Calculated properties

[DFT-HSE06] LaZnGa3 (space group P21/m), (001) surface, 5.7 Å film: density of states within about 0.2 eV of the Fermi level = 0.259 states/eV per atom
[vdW-DF2] Au1 Bi1 Ca2(110) slab (space group Fm-3m), d_slab = 5.3 Å (remark: doubtful: it includes the strain energy of another functional's geometry): surface energy = 0.5 J/m²
[v2-sregTM] Sc1 Ti3, film, in (001) orientation,, ~9 Å thick ({0001} of the parent hexagonal lattice): density of states within about 0.2 eV of the Fermi level = 1.439 states/eV per atom
[TM] Co11 Pd3 (space group P3m1): density of states within about 0.4 eV of the Fermi level = 0.854 states/eV per atom, spin polarisation near the Fermi level = -61.07 %, largest spin moment on one atom = 1.790 μB